{"compound": "Ru(0001) (clean surface)", "system": "surface Ru atom (bonded to H and 9 Ru; level with the adsorbate-free surface's top heavy atom; one of 2 alike) beside the adsorbed product of the step Cu(acac)2 → Cu(acac)* + acac*, surface coverage 0.99 nm⁻²", "method": "r2SCAN ΔSCF on r2SCAN+rVV10 geometries", "remark": "its lab check passed, but had no case like this; the product may have lower forms", "Ru 3d5/2 XPS peak position on a Fermi-referenced binding-energy scale calibrated with one measured line [eV]": 279.65, "Ru 3d5/2 core-level shift with respect to the substrate line [eV]": -0.35, "initial-state contribution to the Ru 3d5/2 core-level shift relative to the substrate peak [eV]": -0.29, "final-state (screening) contribution to the Ru 3d5/2 binding energy shift from the substrate line [eV]": -0.06}